DFT results

PET-MAD-S 1.6 (machine-learned potential) predicts that neutral antisite Ga on the Al sublattice (Ga<sub>Al</sub>) in ordered In<sub>0.25</sub>Ga<sub>0.25</sub>Al<sub>0.5</sub>Sb (I-42m) (relative to the pure elements, supercell of 32 atoms) has an E<sub>f</sub> of 0.07 eV.
PBE+rVV10L predicts that a neutral W vacancy (V<sub>W</sub>) (site 1 of 4) in ordered WS<sub>0.75</sub>Se<sub>1.25</sub> (P3m1) (relative to the pure elements, supercell of 36 atoms) (remark: doubtful: it includes the strain energy of another functional's geometry) has an E<sub>f</sub> of 4.62 eV.